Simulation summary

Within r2SCAN meta-GGA, a (110) film of AlAs (about 14 Å thick) is found to have an ionization potential (IP) of 5.61 eV.
Within DFT (PBEsol), a (101) slab of tetragonal Bi2O2Se (bismuth oxyselenide) (space group I4/mmm) (11.1 Å thick film) is found to have an ionization potential (IP) of 4.60 eV. Measurements on Bi2O2Se (I4/mmm) find an ionisation energy of 5.1 eV (n-type, valence band level).